Calculated properties

Hf3Zn3N in Fd-3m, Al substituting for Zn (12-fold site), 1 in 12
functional: DFT-PBEsol
electronic DOS in a window of about ±0.4 eV centered on the Fermi energy: 0.569 states/eV per atom

La2ZrTiSi2 in P-4m2, tetragonal
functional: DFT-PBEsol
electronic DOS in a window of about ±0.4 eV centered on the Fermi energy: 1.185 states/eV per atom
mixing energy relative to LaZrSi and LaTiSi in the P4/nmm structure: 6.186 meV per atom

Hf5Te4 in I4/m, tetragonal
functional: M06-SX
electronic DOS in a window of about ±0.4 eV centered on the Fermi energy: 0.394 states/eV per atom

Y4As3Te in Pmmm, orthorhombic
functional: DFT-PBEsol
electronic DOS in a window of about ±0.4 eV centered on the Fermi energy: 0.243 states/eV per atom

MgLa2Ge2 in P4/mbm, tetragonal
functional: vdW-DF
electronic DOS in a window of about ±0.4 eV centered on the Fermi energy: 0.381 states/eV per atom

LaAg4Zn8 in C2/m
functional: DFT (r2SCAN)
electronic DOS in a window of about ±0.4 eV centered on the Fermi energy: 0.449 states/eV per atom

Co7Ag5Cu2 in P3m1, trigonal
functional: vdW-DF2
electronic DOS in a window of about ±0.4 eV centered on the Fermi energy: 0.744 states/eV per atom
electron spin polarization in an energy window around EF: -60.62 %
largest atomic spin magnetic moment: 1.739 μB

Ta3NbV2C3 in Cm
functional: rev-vdW-DF2
electronic DOS in a window of about ±0.4 eV centered on the Fermi energy: 0.454 states/eV per atom

Ti4VC2N3 in R3m, Pb substituting for Ti (site 1 of 4), 1 in 16
functional: optB88-vdW
electronic DOS in a window of about ±0.4 eV centered on the Fermi energy: 0.415 states/eV per atom

Pt2CuZn in R-3m, rhombohedral
functional: hybrid DFT (HSE06)
electronic DOS in a window of about ±0.4 eV centered on the Fermi energy: 0.376 states/eV per atom

rock-salt tantalum carbide in Fm-3m, cubic
functional: SG4
electronic DOS in a window of about ±0.4 eV centered on the Fermi energy: 0.307 states/eV per atom

Ge5Si2C in Cmm2, neutral Ge interstitial, 32-atom cell
functional: DFT (r2SCAN)
electronic DOS in a window of about ±0.4 eV centered on the Fermi energy: 0.212 states/eV per atom

Pt5Cu3 in R-3m, rhombohedral
functional: hybrid DFT (HSE06)
electronic DOS in a window of about ±0.4 eV centered on the Fermi energy: 0.453 states/eV per atom

κ-Co3AlC in Pm-3m, Si substituting for Al, 12.5% Si
functional: optB86b-vdW
electronic DOS in a window of about ±0.4 eV centered on the Fermi energy: 0.756 states/eV per atom

Ru4FeAl5 in P4/mmm, neutral Al-on-Ru antisite (8-fold site), 40-atom cell
functional: r2SCAN+rVV10
remark: doubtful
electronic DOS in a window of about ±0.4 eV centered on the Fermi energy: 0.476 states/eV per atom
net μ_spin per cell: 8.848 μB

Ca3ZnAl3Sn2 in P31m, Ge substituting for Sn, 1 in 12
functional: DFT (r2SCAN)
electronic DOS in a window of about ±0.4 eV centered on the Fermi energy: 0.318 states/eV per atom